DFT results

1. L12 PtPd3: vdW-DF-cx density of states N(E) averaged over approximately E_F ± 0.4 eV 1.538 states/eV per atom
2. Ge3C (#164), arsenic dopant on a germanium site (As(Ge)) (next to 4 Ge), site fraction 1/24: DFT-PBE density of states N(E) averaged over approximately E_F ± 0.4 eV 0.184 states/eV per atom
3. SnGeSi (P3m1): DFT-r2SCAN density of states N(E) averaged over approximately E_F ± 0.4 eV 0.047 states/eV per atom
4. W7TaN8 (#6): DFT-r2SCAN density of states N(E) averaged over approximately E_F ± 0.4 eV 0.460 states/eV per atom
5. CrB-type nickel monoboride, silver dopant on a nickel site (Ag(Ni)), site fraction 1/12: DFT-r2SCAN density of states N(E) averaged over approximately E_F ± 0.4 eV 0.318 states/eV per atom
6. Cr5NbC6 (Pmmm): DFT-PBEsol density of states N(E) averaged over approximately E_F ± 0.4 eV 0.829 states/eV per atom, spin polarization around the Fermi energy 29.08 %, maximum site-projected spin moment 1.166 μ_B
7. NiPt2Co2Fe5 (#10): revPBE density of states N(E) averaged over approximately E_F ± 0.4 eV 0.760 states/eV per atom, spin polarization around the Fermi energy -60.40 %, maximum site-projected spin moment 2.934 μ_B
8. Al5Rh2 (#194), neutral rhodium vacancy defect (Vac(Rh)) (9-fold site), 28-site supercell: SCAN density of states N(E) averaged over approximately E_F ± 0.4 eV 0.211 states/eV per atom
9. W3MoSi8 (Pmmm), In substituting for Si (next to 5 Si and 5 W), 1 in 16: rev-vdW-DF2 density of states N(E) averaged over approximately E_F ± 0.4 eV 0.194 states/eV per atom
10. Hf3SSe4Te (P3m1), neutral Se-on-S antisite, 36-atom cell: PBE+D3(BJ) density of states N(E) averaged over approximately E_F ± 0.4 eV 0.147 states/eV per atom
11. GeSiCSn (P3m1): DFT-PBEsol density of states N(E) averaged over approximately E_F ± 0.4 eV 0.093 states/eV per atom
12. Al5Ta3 (#123), silicon dopant on an aluminum site (Si(Al)) (next to 8 Al and 4 Ta), x_Si = 20%: DFT-PBE density of states N(E) averaged over approximately E_F ± 0.4 eV 0.510 states/eV per atom
13. MoN (molybdenum mononitride) (#194), oxygen dopant on a nitrogen site (O(N)), x_O = 6.25%: DFT-PBEsol density of states N(E) averaged over approximately E_F ± 0.4 eV 0.444 states/eV per atom
14. C15 ScAl2 (Fd-3m), Zr substituting for Sc, 1 in 8: DFT-PBEsol density of states N(E) averaged over approximately E_F ± 0.4 eV 0.516 states/eV per atom
15. ordered Ta0.5Nb0.5C (#123): rev-vdW-DF2 density of states N(E) averaged over approximately E_F ± 0.4 eV 0.343 states/eV per atom
16. SnSi2Ge3 (#156), neutral germanium-on-silicon antisite (Ge(Si)) (site 1 of 2), 24-site supercell: DFT-r2SCAN density of states N(E) averaged over approximately E_F ± 0.4 eV 0.055 states/eV per atom